DFT results

According to r2SCAN+rVV10, an Ag$_3$Au$_2$(105) slab (space group I4/mmm, no. 139) has a work function of 4.75 eV.

According to DFT-r2SCAN, Cr$_2$Mo$_4$Nb$_8$O$_7$ (space group P4/mmm, no. 123) has a bulk modulus of 253 GPa.

According to DFT-r2SCAN, LiNiRhSb (space group P4/nmm, no. 129) has a volume of 13.8 Å³/atom.

At the DFT-r2SCAN level, RbSiTe$_4$TlZn (space group C2/c, no. 15) (temperature: 300) shows a lattice thermal conductivity along c at 300 K by the Boltzmann equation in r2SCAN of 0.19 W/(m K).